Within DFT (PBE), trigonal Hf2NbN3 (P-3m1) (uniaxial [0001] strain of +4.5%, laterally clamped) is found to have an average DOS within approximately ±0.2 eV of the Fermi level of 0.341 states/eV per atom and a uniaxial stress (tension positive) of 17.55 GPa.
Sr2PdHgO4 (P4/mmm) was studied in DFT-LDA (remark: doubtful), where its average DOS within approximately ±0.2 eV of the Fermi level equals 0.233 states/eV per atom.
Within DFT-LDA, hexagonal WCrP2I2 (P-6m2) (keeping the WMoP2I2 lattice) (remark: doubtful) is found to have an average DOS within approximately ±0.2 eV of the Fermi level of 0.600 states/eV per atom.
Within r2SCAN meta-GGA, CsCl-type OsSi (applied [110]–[001] shear of +4.5%) (remark: doubtful) is found to have an average DOS within approximately ±0.2 eV of the Fermi level of 0.123 states/eV per atom.
hexagonal HfMoN2 (P-6m2) was studied in optB88-vdW, where its average DOS within approximately ±0.2 eV of the Fermi level equals 0.647 states/eV per atom.
orthorhombic HfZrAl (Ima2) was studied in DFT (PBE), where its average DOS within approximately ±0.2 eV of the Fermi level equals 1.030 states/eV per atom.
cubic ErCuSn (F-43m) (keeping the ErAuSn lattice) was studied in DFT (PBEsol), where its average DOS within approximately ±0.2 eV of the Fermi level equals 2.785 states/eV per atom, its mean Fermi speed equals 0.729 10⁵ m/s, its spin polarisation in the vicinity of the Fermi level equals -89.36 % and its largest on-site spin moment equals 2.538 μB.
hexagonal Ta3Sn (P6_3/mmc) (keeping the V3Sn lattice) was studied in DFT (PBE), where its average DOS within approximately ±0.2 eV of the Fermi level equals 0.859 states/eV per atom.